We ran r2SCAN on an O vacancy near the interface of HfO2/SiO2 on the Si(001) substrate (2.1 Å into the amorphous SiO2 from interface 2, the first interface of SiO2 with HfO2, at a site bonded to 2 Si) (remark: one site in one model; shallow levels aren't counted) and found that its thermodynamically stable charge state across the entire band gap of Si is 0.00 e. When B on Si's site near the interface of SiO2 on Si(001) (3.7 Å from interface 1 on the Si side) is calculated with TASK (remark: one site in one model; shallow levels aren't counted), the thermodynamically stable charge state across the entire band gap of Si is -1 e.